DFT results

Within PBEsol ΔSCF on r²SCAN+rVV10 geometries, a Si atom (bonded to 3 H and N; one of 3 alike) of intact adsorbed trisilylamine on dried amorphous SiO2, with strained, exposed Si and 1.4 free OH per nm² (coverage 0.69 per nm²) (remark: its lab check passed, but had no case like this; one small patch, and a learned potential made the glass; the surface is metastable, as it has a lower form; at best metastable, as a reacted form is lower) is found to have a core-level Si 2p3/2 binding energy (from the vacuum level of the adsorbate-free surface, calibrated to one measured line) of 107.65 eV and a core-level Si 2p3/2 binding-energy shift (relative to the substrate's own line) of -0.92 eV. A Si atom (in SiH3; bonded to 3 H, and to Si of the surface) of reacted SiH4 (split into SiH3 (on Si) and H (on Si)) on bare Si(100), with buckled dimers (p(2×2)) (coverage 0.85 per nm²) was studied in HSE06 ΔSCF on r²SCAN+rVV10 geometries (remark: its lab check passed, but had no case like this; other products may be lower), where its core-level Si 2p3/2 binding energy (from the vacuum level of the adsorbate-free surface, calibrated to one measured line) equals 105.29 eV and its core-level Si 2p3/2 binding-energy shift (relative to the substrate's own line) equals 1.00 eV.